DFT results

Within PBE0-D3(BJ)//ωB97X-D3(BJ), gaseous CoH2Cl (name: chlorodihydridocobalt) (remark: not checked against measurements; a ground state's spin is unsure; a species has a lower, rearranged form) is found to have an AIE (cation rearranges) of 6.68 eV, a vertical electron affinity of 1.79 eV and an adiabatic electron affinity EA_ad of 3.53 eV.
gaseous HfCl2(NSi2H6) (name: dichloro(disilylamido)hafnium) was studied in ωB97M-V//ωB97X-D3(BJ) (remark: not checked against measurements), where its AIE (cation rearranges) equals 6.27 eV.
Within r2SCAN-D4//ωB97X-D3(BJ), gaseous BH2(NH2) (name: aminoborane) (remark: not checked against measurements) is found to have an adiabatic ionisation potential (AIP) of 10.18 eV.
Within PBE0-D3(BJ)//ωB97X-D3(BJ), gaseous GeH3F (name: fluorogermane) (remark: not checked against measurements) is found to have an AIE (cation rearranges) of 10.07 eV.
gaseous ZrCl(OMe) (name: chloro(methoxo)zirconium) was studied in ωB97M-V//ωB97X-D3(BJ) (remark: not checked against measurements; a ground state's spin is unsure), where its adiabatic ionisation potential (AIP) equals 6.40 eV, its vertical electron affinity equals 0.95 eV and its adiabatic electron affinity EA_ad equals 1.12 eV.
Within r2SCAN-D4//ωB97X-D3(BJ), gaseous GeFBr (name: bromofluorogermylene) (remark: not checked against measurements) is found to have an adiabatic ionisation potential (AIP) of 10.25 eV, a vertical electron affinity of 1.09 eV, an adiabatic electron affinity EA_ad of 1.32 eV and a vertical photodetachment energy of the anion of 1.50 eV.
gaseous AlF(NH2)2 (name: diamidofluoroaluminium) was studied in PBE0-D3(BJ)//ωB97X-D3(BJ) (remark: not checked against measurements), where its adiabatic ionisation potential (AIP) equals 9.35 eV.
Within ωB97M-V//ωB97X-D3(BJ), gaseous CH3CHOC(O)CH3 (remark: not checked against measurements) is found to have an adiabatic ionisation potential (AIP) of 6.57 eV.